DFT results

LDA gives the (100) surface of CdZn4S5 in Imm2 (5.8 Å film) an ionisation energy of 6.25 eV.
PET-OMat-S (machine-learned potential) gives As-site P in Cu2AsO4 in I41/amd (1 in 4) (remark: doubtful: it relaxed to a cell whose proportions differ from the given one's by over 8%) a substitution energy E_sub of -3.46 eV.
MS0 predicts that RbInPo in Cmcm has a density of states N(E) averaged over approximately EF ± 0.2 eV of 0.091 states/eV per atom.
PBEsol gives FrLiPo(1 0 0) in P4/nmm (7.7 Å film) a surface energy γ of 0.26 J/m².
AM05 predicts that a neutral Te vacancy in MgTl2SiTe4 in I-42m (32-atom cell, from the pure elements) (remark: doubtful: it includes the strain energy of another functional's geometry) has an E_form of 1.75 eV.
PBEsol predicts that the (110) surface of ScHfIrPd in F-43m (6.9 Å film) has a density of states N(E) averaged over approximately EF ± 0.2 eV of 0.710 states/eV per atom.
r2SCAN predicts that Cu3Si(0001) in P63/mmc (6.1 Å film) (remark: doubtful) has a workfunction of 4.93 eV.
DSH gives neutral Ta on the Na site in NaSr3TaO6 in R-3c (44-atom cell) a calculated largest spacing between adjacent energy levels near the Fermi level of 3.672 eV, a calculated energy separation between the highest filled and lowest empty states of 2.353 eV, a total magnetic moment per cell of 2 μ_B and a max. atomic spin moment ms of 0.841 μ_B.
r2SCAN gives CdGePAs(0 1 0) in Cc (16.5 Å film) a calculated lowest direct band-gap energy E_dir of 1.182 eV.
PBEsol predicts that a neutral Bi-on-P antisite in Ba5Bi2P in P-1 (32-atom cell) has a density of states N(E) averaged over approximately EF ± 0.4 eV of 0.603 states/eV per atom.
HSE06@PBE gives ordered GaSe0.75S0.25 in Cm a calculated energy gap of 1.89 eV.
r2SCAN+D3(BJ) predicts that O-site N (3-fold site) in orthorhombic CuGeO3 in Pmma (1 in 18) (remark: not the ground state; doubtful) has a total magnetic moment per cell of 7 μ_B.